Computed values

| Formula | System | Theory | Remark | Shortest O_ads–Zn_surf bond distance [Å] | Largest Δd(C-O) on adsorption [Å] | Largest Δd(O-H) on adsorption [Å] | Largest change in C-C bond length on adsorption [Å] |
|---|---|---|---|---|---|---|---|
| acetylacetone (enol) adsorbed on fluorinated wurtzite ZnO(10-10), with 11.9 F per nm² | coverage 0.75 per nm², intact | r²SCAN+rVV10 | the surface is metastable, as it has a lower form; at best metastable, as a reacted form is lower in r2SCAN+rVV10; a bond of the surface opens | 2.00 | 0.032 | -0.028 | -0.024 |